Simulation summary

trigonal Y3CuGa2Al3 (space group P31m), Y_Ga^0, 27-atom cell, from the pure elements
functional: r²SCAN+SOC
remark: doubtful: it includes the strain energy of another functional's geometry
E_f: 3.90 eV

orthorhombic CuRh2Sn2 (space group Pmma), Cu_Rh^0 (11-fold site), 30-atom cell
functional: r2SCAN
mean outward displacement of first-shell atoms from the defect site: -0.024 angstrom
maximum change in position of a host atom: 0.099 angstrom

orthorhombic TaSi (space group Pnma)
functional: r2SCAN
electronic density of states near the Fermi level (within about 0.4 eV): 0.475 states/eV per atom

MnPdPt4 (space group C2/m)
functional: PBEsol+SOC
remark: not the ground state
magnetization M: 0.70 Bohr magnetons per atom

tetragonal MnSn2 (space group I4/mcm), Y_Sn, 1 in 16
functional: r2SCAN
electronic density of states near the Fermi level (within about 0.4 eV): 0.569 states/eV per atom
degree of spin polarisation around E_F: -29.85 %
total spin moment m_s of the cell: 27.71 μB
largest atomic spin magnetic moment: 3.840 μB

Al8PAs5Sb2 (space group Cm), neutral Al vacancy (site 3 of 8), 32-atom cell
functional: r2SCAN
mean outward displacement of first-shell atoms from the defect site: 0.037 angstrom
maximum change in position of a host atom: 0.203 angstrom

rhombohedral IrRh2Pt (space group R-3m), (10-10) face, 7.8 Å film
functional: HSE06
electronic density of states near the Fermi level (within about 0.2 eV): 0.919 states/eV per atom

tetragonal YMnAu4 (space group P4/mmm)
functional: MACE-MPA-0 (machine-learned potential)
V/N: 19.4 A^3/atom

tetragonal MnFe7 (space group I4/mmm), (100) face, 7.9 Å film
functional: HSE06
calculated band gap: 0.00 eV

LaVNiP2 (space group I-4m2), (100) surface, 7.6 Å film
functional: HSE06
largest atomic spin magnetic moment: 2.147 μB

trigonal RbKPb2As2 (space group P3m1)
functional: PBEsol
calculated largest gap near E_F: 0.460 eV
calculated E_gap (HOMO-LUMO): 0.460 eV

triclinic Y4CTe2 (space group P-1)
functional: r2SCAN
lattice parameter a: 3.914 angstrom
lattice parameter b: 6.418 angstrom
c: 7.979 angstrom